## tetragonal Ba8Sb4H2O (I4/mmm, no. 139)
r²SCAN+rVV10 results
K_0: 37 GPa

## cubic silver arsenate (P-43n, no. 218)
DFT-HSE06 results
O2 release energy: 1.82 eV per molecule
relative mass loss Δm/m_0 for the first O2 release step: 3.5 %

## ScRh2Si (Cmcm)
DFT-r2SCAN results
ΔE_f: -1.03 eV per atom

## Mn2VSi (Fm-3m), (110) surface, slab: large
DFT-r2SCAN results
H adsorption energy (r2SCAN): -1.048 eV

## monoclinic Mg8Hg7SnO16 (C2/m, no. 12)
B3LYP results
average volume per atom: 13.9 A^3/atom

## trigonal BiMn2O6 (P-31m, no. 162)
DFT-r2SCAN results
magnetization M: 0.58 μB per atom

## orthorhombic CuC3H2O4·H2O (Pmn21, no. 31)
r²SCAN+U+rVV10 results
crystallographic density D_x: 2.28 g/cc
energy relative to the most stable decomposition products: 105 meV atom⁻¹

## triclinic Ag7MgCd4Ge4S16 (P1, no. 1)
r²SCANh results
average volume per atom: 23.1 A^3/atom